DFT results

formula & case & theory & remark & result \\
\hline
reactant complex of the gas-phase abstraction Ru(cod)(CO)3 + OH → Ru(cyclo[CH2CH2CHCHCH2CHCHCH])(CO)3 + H2O & doublet; cod: 1,5-cyclooctadiene & ωB97X-D3(BJ) & - & C-H distance (bond that the reaction breaks) 1.10 Å; C-H Mayer bond order (bond that the reaction breaks) 0.92; O-H distance (bond that the reaction forms) 2.22 Å; O-H Mayer bond order (bond that the reaction forms) 0.00 \\
In-Ga-Zn oxide (amorphous, 1:3:6 metal atomic ratio) & In atom (with a share of the trapped electrons; neighbours O at 2.14, 2.16 and 2.26 Å; nearest metal Zn at 2.56 Å; 3.63 Å from the defect) at interstitial H (charge -1; as a hydroxyl; nearest metals Zn at 2.3 Å, Zn at 2.4 Å, Ga at 2.6 Å, Zn at 2.6 Å and In at 3.0 Å) & r2SCAN & such values missed their lab check, which had only other elements; a learned potential made the glass; metals trap two of the electrons, and in HSE06 such forms are almost never as stable as charge +1; includes a lasting rearrangement of the glass & quadrupole coupling C_Q of ¹¹⁵In 386 MHz; field-gradient asymmetry η 0.81 \\